{"compound": "amorphous Al₂O₃/bixbyite In₂O₃(001) interface with one nearby In atom replaced by Al", "system": "in bixbyite In₂O₃, 6.6 Å from interface 1", "method": "HISS", "remark": "one site in one model; shallow levels aren't counted", "equilibrium charge state (EF at the VBM of bixbyite-phase In₂O₃) [e]": 2, "energetically favored defect charge for a Fermi energy at the bottom of the bixbyite In₂O₃ conduction band [e]": 0.00}